Simulation summary

DFT-HSE06 run on Rh₃Ge₂ (#164) finished: min. optical phonon freq. at Γ (imag. as negative) = 140.6 1/cm